DFT results

amorphous In-Zn oxide (In:Zn = 1:3), Zn atom (neighbours O at 1.84, 1.89 and 1.97 Å; nearest metal Zn at 2.80 Å; 2.35 Å from the defect) at an O vacancy (charge +2; the missing O was bonded to 2 In and 1 Zn; nearest metals In at 2.3 Å, Zn at 2.3 Å, In at 2.7 Å, Zn at 2.8 Å and Zn at 2.9 Å) by HSE06 ΔSCF on r2SCAN geometries (remark: not checked against measurements; a learned potential made the glass; without the cell's charged background, about 0.2 eV higher per unit of positive charge) → Zn 2p XPS binding energy shift vs. the mean over Zn atoms in the defect-free film 0.70 eV
amorphous InGaZnO4 generated with a cooling rate of 270 K/ps, Zn atom (neighbours O at 1.87, 2.10, 2.21 and 2.30 Å; H at 1.67 Å; nearest metal Zn at 2.62 Å; 1.67 Å from the defect) at interstitial H (charge -1; as H on metal; nearest metals Zn at 1.7 Å, Zn at 1.7 Å, Zn at 2.4 Å, Zn at 2.5 Å and Zn at 3.0 Å) by HSE06 ΔSCF on r2SCAN geometries (remark: not checked against measurements; a learned potential made the glass; usually not the lowest form at this charge; without the cell's charged background, about 0.2 eV higher per unit of positive charge) → Zn 2p XPS binding energy shift vs. the mean over Zn atoms in the defect-free film -0.22 eV
zinc oxide (ZnO), sulfur-for-oxygen substitution paired with a silver-for-zinc substitution, charge -1, atom: Zn with 3 O at 1.97 to 1.98 Å and 1 S at 2.22 Å, 2.2 Å from the defect by HSE06 ΔSCF on r2SCAN geometries (remark: such values missed their lab check, which had only other elements) → binding-energy shift of the Zn 2p photoemission peak from its position in the defect-free material -0.32 eV
amorphous Al2O3 on amorphous InGaZn4O7, Zn atom (bonded to 1 H at 1.69 Å and 3 O at 1.92 to 1.98 Å; bonded to the added H; 1.4 Å into the amorphous InGaZn4O7 from the interface) at an O vacancy with added 2 H (charge +2; 1.4 Å into the amorphous Al2O3 from the interface) in a stack by r2SCAN ΔSCF on HSE06 geometries (remark: atoms' shifts narrowly missed their lab check; one small model of the interface; includes a wider rearrangement of the stack) → Zn 2p CLS vs. mean BE inside defect-free a-InGaZn4O7 0.74 eV
amorphous In-Ga-Zn-O (In:Ga:Zn = 5:1:6), Zn atom (neighbours O at 1.94, 1.99 and 2.14 Å; H at 1.58 Å; nearest metal Zn at 2.77 Å; 1.58 Å from the defect) at an O vacancy holding one H (charge -1; as H on metal; the missing O was bonded to 2 In and 2 Zn; nearest metals Zn at 1.8 Å, In at 2.0 Å, Zn at 2.3 Å, In at 2.7 Å and In at 3.7 Å) by HSE06 ΔSCF on r2SCAN geometries (remark: not checked against measurements; a learned potential made the glass; it may ionize in a larger cell; metals trap two of the electrons, and in HSE06 such forms are almost never as stable as charge +1; without the cell's charged background, about 0.2 eV higher per unit of positive charge) → Zn 2p XPS binding energy shift vs. the mean over Zn atoms in the defect-free film 0.03 eV
a-Ga-Zn-O (cation ratio Ga:Zn = 1:5), Zn atom (neighbours O at 1.89, 1.95 and 1.99 Å; H at 1.66 Å; nearest metal Zn at 3.10 Å; 1.66 Å from the defect) at an O vacancy holding two H (charge 0; as two H on metals; the missing O was bonded to 4 Zn; nearest metals Zn at 1.7 Å, Zn at 1.8 Å, Zn at 2.8 Å, Zn at 2.9 Å and Zn at 3.7 Å) by HSE06 ΔSCF on r2SCAN geometries (remark: not checked against measurements; a learned potential made the glass) → Zn 2p XPS binding energy shift vs. the mean over Zn atoms in the defect-free film -0.15 eV